DFT results

r²SCAN run on Ba2GdO4 (space group I4/mmm) finished: Re ε_r at 633 nm wavelength = -1.5, imaginary permittivity ε″ at 633 nm = 0.91
r²SCAN run on Ca2PtSn3 (space group Fmmm) finished: Re ε_r at 633 nm wavelength = 3.2, imaginary permittivity ε″ at 633 nm = 25